Simulation summary

crystal	space group	functional	formation enthalpy [eV/atom]
BiYO2Te	I4mm	SevenNet-l3i5 (machine-learned potential)	-1.9